Calculated properties

With r²SCAN+rVV10, we obtain for the reaction N-H* + FeCp2 → N-Fe(C5H5)* + CpH (first ligand exchange) on β-Si$_{3}$N$_{4}$(0001) surface with 6.0 NH$_{2}$/nm² and 6.0 NH/nm² (cell cross-section 1.50 nm² parallel to the surface) a Fe–N distance for the bond formed in the reaction, in the product of 1.85 angstrom.